DFT results

[r²SCAN, quasi-harmonic to first order] hexagonal Eu2IrGa3 [P63/mmc, #194]: direction-averaged linear expansion coefficient αL(300 K) computed with the r2SCAN functional = 14.9 ppm/K, r²SCAN mean coefficient of linear thermal expansion (CLTE) between 300 and 1000 K = 15.2 ppm/K, Grüneisen γ (300 K, r²SCAN) = 1.64, r2SCAN thermal pressure coefficient at room temperature = 3.39 MPa/K
[AFQMC on the volume (against r²SCAN)] zircon-type cerium(IV) orthosilicate: relative AFQMC correction to the equilibrium volume = -1.7 %
[r2SCAN] trigonal VFe4Co [P3m1, #156]: K0 = 167 GPa
[r2SCAN] trigonal BaZn2F6 [P-31m, #162]: shear modulus = 22 GPa, Young's modulus = 59 GPa
[PBEsol] trigonal GdZnAlGe2 [P3m1, #156]: ρ = 6.48 g/cc, ΔE vs. competing phases = 3 meV per atom, DOS(EF) = 0.14 per eV per atom
[LDA] rhombohedral CsLaTe2 [R-3m, #166], compare: mixture: DFT-LDA atomic volume = 40.20 Å^3/atom, E_f (LDA) = -1.478 eV atom⁻¹
[r2SCAN] LiSnCl3 [R3c]: ρ = 3.01 g/cc, ΔE vs. competing phases = 7 meV per atom, cohesive energy per atom = 3.25 eV atom⁻¹
[derived from diffusion Monte Carlo on cohesion (with LDA's fixed nodes) and from the RPA on formation and cohesion (on r²SCAN's orbitals)] trigonal Ba3Si6O12N2 [P-3, #147]: cohesive-energy deficit in the random-phase approximation (RPA) = 0.24 eV atom⁻¹